1. Al substituting for Si at the coincidence interface of tetragonal WSi2(110) with Si-terminated 3C-SiC(111), most stable site, one solute atom per 0.71 nm², matched at 4:9 surface cells, rotated by 0.2°, SiC strained by -1.7% and -2.5%: r2SCAN meta-GGA (remark: an idealized interface, with no sites tried inside the SiC) solute-to-nearest-Si distance for the Al solute 2.60 angstrom, solute-to-nearest-W distance for the Al solute 2.62 angstrom, solute-to-nearest-C distance for the Al solute 3.18 angstrom, net Bader charge of the Al solute 1.91 e, Voronoi cell volume of the Al solute 14.8 Å^3